DFT results

## Y4GeSb2As (P2/m)
r²SCAN+rVV10 results
R at λ = 450 nm: 29 %
R at λ = 550 nm: 32 %
R at λ = 633 nm: 34 %
R at λ = 650 nm: 34 %